| Crystal | Symmetry | Method | Remark | Result |
|---|---|---|---|---|
| rhombohedral Au3Mg4Sn | R-3m | r²SCAN | - | plasma frequency 7.64 eV; vF,rms 12.5 ×10⁵ m/s; product of electrical resistivity ρ and carrier mean free path λ 11.0 ×10⁻¹⁶ Ω m²; ħω_p,min 7.47 eV; largest principal plasma frequency 7.96 eV; electrical resistivity times electron mean free path (ρ·λ) for transport along the best axis 10.3 ×10⁻¹⁶ Ω m² |
| tetragonal AuGaPd2 | P4/mmm | r²SCAN | - | modulus of elasticity in shear 60.1 GPa; elastic modulus 161 GPa; transverse contraction ratio 0.34; calculated density 13 g/cm3; bulk modulus −V(∂P/∂V) 167 GPa; universal anisotropy factor AU 0.41 |
| Mn(SO4)2 | R3 | r2SCAN+U | - | modulus of elasticity in shear 37.4 GPa; elastic modulus 89.9 GPa; transverse contraction ratio 0.20; calculated density 3.07 g/cm3; bulk modulus −V(∂P/∂V) 50.1 GPa; universal anisotropy factor AU 0.42 |
| rhombohedral Br6Li2Tc | R-3 | r2SCAN+rVV10 | - | net magnetic moment μ 0.00 μ_B/atom |
| hexagonal CeGeNi | P63/mmc | r²SCAN | - | K0 96 GPa |
| Sn2SeS3 | Pm | r2SCAN+rVV10 shifted to the HSE06 gap | - | n∞ 2.75; clamped-ion dielectric permittivity ε(∞) 7.57; index of refraction at 589 nm 3.05; long-wavelength birefringence 0.120; birefringence Δn at 589 nm 0.088; direct absorption edge (α = 1 μm⁻¹) 2.32 eV |
| orthorhombic BaCaMgPSb | Cmc21 | r2SCAN+rVV10 | - | zz component of the Sb electric-field-gradient tensor in its principal axis system -9.79 ×10²¹ V/m²; EFG asymmetry parameter η at the Sb site 0.42; size of the Sb NMR quadrupolar coupling CQ 129 MHz; highest nuclear quadrupole resonance frequency of antimony 37.3 MHz; zz component of the P electric-field-gradient tensor in its principal axis system -2.69 ×10²¹ V/m²; EFG asymmetry parameter η at the P site 0.27 |
| Pt2RhSi | C2/m | r²SCAN | - | calculated Eg (with SOC) 0.00 eV |
| NaGaPo2 | I4/mcm | r2SCAN+rVV10 | - | average atomic basin volume of sodium from Bader analysis 11.0 Å³; average atomic basin volume of gallium from Bader analysis 18.8 Å³; average atomic basin volume of polonium from Bader analysis 46.0 Å³ |
| tetragonal Ba2O6PrU | I4/m | r2SCAN+U | 4f levels left out | calculated band-gap energy 2.71 eV |
| orthorhombic B14CaCo | Imma | r²SCAN | - | energy above hull (E_hull) 76 meV per atom; cohesive energy per atom 6.01 eV per atom; calculated density 3.28 g/cm3 |
| triclinic Ir3O12Sr4Zn | P-1 | r²SCAN | - | total spin magnetic moment with spin-orbit coupling 4.18 μB per formula unit |
| monoclinic Cd2O6ScTa | P21/c | r2SCAN shifted to the HSE06 gap | - | direct absorption edge (α = 1 μm⁻¹) 4.53 eV; calculated onset–gap separation (E_onset − E_gap) 0.30 eV; direct absorption edge (α = 10 μm⁻¹) 5.24 eV; direct contribution to the absorption coefficient at 589 nm 0.00 per μm; theoretical maximum power conversion efficiency of a 0.5 μm thick solar cell from direct absorption 0.0 % |
| YFe4Ga8 | I4/mmm | r²SCAN | - | n(Ga 4p) per atom summed over filled states 2.2; centroid of the occupied Ga 4p PDOS (EF = 0) -4.09 eV |
| monoclinic C13H10Br2N2 | C2/c | r2SCAN+rVV10 | - | energy above hull (E_hull) 376 meV per atom; cohesive energy per atom 4.96 eV per atom; calculated density 1.98 g/cm3 |
| monoclinic As3Fe2S | Pm | r²SCAN | metallic, and in good metals electrons carry most of the heat | bulk modulus divided by modulus of rigidity 1.19; longitudinal sound velocity 6.13 km s⁻¹; sound velocity vT (shear mode) 3.86 km s⁻¹; average elastic wave velocity vm 4.25 km s⁻¹; Debye characteristic temperature 513 K; lower limit of lattice thermal conductivity 1.3 W m⁻¹ K⁻¹ |
| VI2 | R-3m | r2SCAN+U+rVV10 | - | valence-band hole effective mass within the ab plane 4.6 m0; mh* (∥ c) 5.7 m0 |
| orthorhombic GaMgSnY | Pmmm | r²SCAN | - | reflectance at 450 nm 62 %; reflectance at 550 nm 64 %; reflectance at 633 nm 65 %; reflectance at 650 nm 65 % |
| Tl3In3CrBr8 | C2/m | r2SCAN+U+rVV10 | - | volume per atom 36.6 Å3/atom |
| orthorhombic Ba2Cu3Ge5 | Ibam | r²SCAN | - | real part of the relative permittivity at 633 nm -0.69; absorptive part ε2 of the complex permittivity for 633 nm light 17 |
| orthorhombic GeMgPt2 | Cmcm | r²SCAN | - | n(Pt 5d) per atom summed over filled states 9.2; centroid of the occupied Pt 5d PDOS (EF = 0) -3.64 eV; n(Ge 4s) per atom summed over filled states 1.5; centroid of the occupied Ge 4s PDOS (EF = 0) -9.46 eV; n(Ge 4p) per atom summed over filled states 3.0; centroid of the occupied Ge 4p PDOS (EF = 0) -4.76 eV |
| monoclinic MgSb2Te4 | C2/m | r2SCAN+rVV10 | - | second-order elastic constant C46 5.3 GPa |
| hexagonal Cu2In3Sc3 | P-62m | r²SCAN | - | density of electronic states at εF 0.51 per eV per atom |
| orthorhombic C4CrTa2Y | Cmcm | r²SCAN | - | plasma frequency 3.13 eV; vF,rms 4.29 ×10⁵ m/s; product of electrical resistivity ρ and carrier mean free path λ 23.6 ×10⁻¹⁶ Ω m²; ħω_p,min 1.95 eV; largest principal plasma frequency 3.95 eV; electrical resistivity times electron mean free path (ρ·λ) for transport along the best axis 14.8 ×10⁻¹⁶ Ω m² |
| tetragonal InO (indium(II) oxide) | I4/mmm | r²SCAN | - | conduction-band density-of-states effective mass 0.18 m0; conduction band effective density of states Nc at room temperature 1.9e+18 cm⁻³; energy offset of the second conduction band from the first 3.69 eV; valence-band hole effective mass 0.34 m0; hole density-of-states effective mass 1.4 m0; valence band effective density of states Nv at room temperature 4.4e+19 cm⁻³ |
| ZnSb2O(PO4)2 | P212121 | r²SCAN | - | zz component of the Zn electric-field-gradient tensor in its principal axis system 4.48 ×10²¹ V/m²; EFG asymmetry parameter η at the Zn site 0.41; size of the Zn NMR quadrupolar coupling CQ 13.2 MHz; highest nuclear quadrupole resonance frequency of zinc 3.84 MHz |
| ScPd2In4 | P4/mmm | r²SCAN | - | n(Sc 3d) per atom summed over filled states 2.0; centroid of the occupied Sc 3d PDOS (EF = 0) -1.82 eV; n(Pd 4d) per atom summed over filled states 9.3; centroid of the occupied Pd 4d PDOS (EF = 0) -3.34 eV; n(In 5s) per atom summed over filled states 1.1; centroid of the occupied In 5s PDOS (EF = 0) -5.92 eV |
| monoclinic BiPd8Te2 | Cm | r²SCAN | - | Pd 4d PDOS at EF (states/eV/Pd atom) 0.34; Bi 6s PDOS at EF (states/eV/Bi atom) 0.11; Bi 6p PDOS at EF (states/eV/Bi atom) 0.46; Te 5s PDOS at EF (states/eV/Te atom) 0.13; Te 5p PDOS at EF (states/eV/Te atom) 0.50 |
| monoclinic AcCeNa2S4 | P2/m | r2SCAN+rVV10 shifted to the HSE06 gap | - | direct absorption edge (α = 1 μm⁻¹) 3.12 eV; calculated onset–gap separation (E_onset − E_gap) 0.06 eV; direct absorption edge (α = 10 μm⁻¹) 5.38 eV; direct contribution to the absorption coefficient at 589 nm 0.00 per μm; theoretical maximum power conversion efficiency of a 0.5 μm thick solar cell from direct absorption 2.3 % |
| tetragonal BiInMg6 | P4/mmm | r²SCAN | - | abs. cross section per particle volume (small sphere in water, 400–700 nm) 9.3 μm²/μm³; abs. cross section per particle volume (small sphere in water, 700–1350 nm) 3.4 μm²/μm³ |
| monoclinic Ce2NaS6Tl3 | C2/m | r2SCAN+rVV10 | - | average Bader charge of Na 0.86 e; average Bader charge of Tl 0.61 e; average Bader charge of Ce 1.94 e; average Bader charge of S -1.10 e |
| tetragonal AlNa2O4Tl | I-4 | HSE06 | - | calculated min. direct gap 3.40 eV; calculated Eg (with SOC) 3.06 eV; calculated lowest direct energy gap with spin–orbit effects 3.39 eV |